{"formula": "(101) surface of α-cristobalite SiO₂ with 4.9 Q³ silanols per nm²", "case": "reaction B-O-H* + SiH3(NiPr2) → B-O-SiH3* + HNiPr2 (next cycle's ligand exchange; following O-H* + BCl3 → O-BCl2* + HCl and then O-BCl2* + H2O → O-BCl(OH)* + HCl and then O-BCl(OH)* + H2O → O-B(OH)2* + HCl; the grafted B is bonded to one O of the surface), A_cell = 1.63 nm²", "xc": "RPBE//r2SCAN+rVV10", "remark": "r2SCAN+rVV10 missed its lab check on barriers", "activation energy from the adsorbed state [eV]": 0.25, "transition-state energy relative to the separated reactants [eV]": 0.61, "activation barrier for the reverse reaction, starting from the adsorbed products [eV]": 0.63, "overall ΔE‡ including the desorption step (greatest rise from any state to any that follows it) [eV]": 0.61}